DFT results

## TaN(10-10) (P-6m2) on a CuNbO₃(110) substrate
r²SCAN+rVV10 with HSE06 band edges results
remark: this method failed a lab check: a barrier's change between two metals on one substrate
n-type barrier height: 1.12 eV
p-type barrier height: 1.12 eV

## Cu(111) bonded to CaTiO₃(001) (orthorhombic perovskite structure)
r²SCAN+rVV10 with HSE06 band edges results
n-type barrier height: 0.29 eV

## TiN(001) bonded to LiAlO₂(100) (γ-LiAlO2 structure)
r²SCAN+rVV10 results
separation between the metal and substrate slabs: 2.05 Å

## a-B₀.₇Sr₀.₃O₁.₃₅/GaN
r²SCAN with hybrid band edges results
remark: a learned potential made the glass; this method failed a lab check: barrier for electrons
electron injection barrier: 3.014 eV